DFT results

Calculations on tetragonal Cs2AuH5 (I4mm) (-1% (001) biaxial strain) with DFT-PBEsol yield a volume of 22.0 Å³/atom.
With PET-OMat-S (machine-learned potential), we obtain for hexagonal Hf3Zr3PtSb2 (P-62m) a shear modulus (Hill average) of 46.08 GPa, a Young's modulus (Hill average) of 122.4 GPa, an elastic constant C11 of 186.1 GPa, an elastic constant C12 of 80.78 GPa, an elastic constant C13 of 102.6 GPa and an elastic constant C33 of 131.1 GPa.
Calculations on tetragonal Ga2PAs (P-4m2) with DFT (r2SCAN) yield a theoretical band gap of 1.57 eV. Measurements on GaP0.5As0.5 (alloy, F-43m) find a band gap of 2.05 eV.
With evGW@r²SCAN, we obtain for triclinic C4H9NO2Te (P-1) a theoretical smallest direct gap of 6.073 eV.